* Bi₂O₆Sr (P3̄1m), (21̄1̄2) surface plane: DFT (r2SCAN) surface energy 0.83 J/m2
* NO₃Zr₈ (C2/m), (110) surface plane: DFT (r2SCAN) surface energy 1.89 J/m2